At the r2SCAN level, rhombohedral zinc iron germanide Zn2Fe3Ge [R-3m, No. 166] (up-up-down spin configuration) (remark: doubtful) shows a ΔE vs. the FM-start solution of 237.4 meV per Fe atom. According to HSE06, LuFeNO [P4/mmm] (spins up-up-down-down) (remark: doubtful: the cells may be in different spin or electronic states, so their differences needn't come from the stated change) has a ΔE vs. the FM-start solution of 167.7 meV per Fe atom. At the LDA level, trigonal intermetallic FeIr2 [P-3m1, No. 164] (120° spiral spin structure) (remark: doubtful) shows a ΔE vs. the FM-start solution of -44.94 meV per Fe atom. At the WC level, tetragonal ruthenium iron aluminum carbide RuFe2AlC [P4/mmm, No. 123] (up-up-down spin configuration) (remark: doubtful) shows a ΔE vs. the FM-start solution of -0.408 meV per Fe atom. According to r2SCAN, tetragonal strontium molybdenum iron phosphide SrMoFeP2 [I-4m2, No. 119] (120° spiral spin structure) (remark: doubtful) has a ΔE vs. the FM-start solution of 20.53 meV per Fe atom. At the LDA level, monoclinic intermetallic Fe2Ir3 [C2/m, No. 12] (up-up-down spin configuration) (remark: doubtful) shows a ΔE vs. the FM-start solution of -41.26 meV per Fe atom. At the HSE06 level, orthorhombic vanadium iron arsenide VFeAs2 [Pmc21, No. 26] (up-down-up-down spin configuration) (remark: doubtful) shows a ΔE vs. the FM-start solution of -131.3 meV per Fe atom. At the LDA level, hexagonal intermetallic FeGa2Al6 [P-62m, No. 189] (up-up-down spin configuration) (remark: doubtful: it includes the strain energy of another functional's geometry) shows a ΔE vs. the FM-start solution of -1.576 meV per Fe atom. According to WC, rhombohedral intermetallic Zr2VFe3 [R-3m, No. 166] (120° spin configuration) (remark: doubtful: it includes the strain energy of another functional's geometry) has a ΔE vs. the FM-start solution of 45.03 meV per Fe atom. According to LDA, TiFe2In [P4/mmm] (spins 90° spiral) (remark: doubtful: it includes the strain energy of another functional's geometry) has a ΔE vs. the FM-start solution of 6.524 meV per Fe atom. According to r2SCAN, orthorhombic zirconium iron osmium boride ZrFeOs2B2 [Cmmm, No. 65] (up-up-down spin configuration) (remark: doubtful) has a ΔE vs. the FM-start solution of 23.24 meV per Fe atom. According to PBEsol, orthorhombic CuFeCoSnGe [Pmma, No. 51] (↑↑↓↓ spin order) (remark: doubtful) has a ΔE vs. the FM-start solution of 39.25 meV per Fe atom.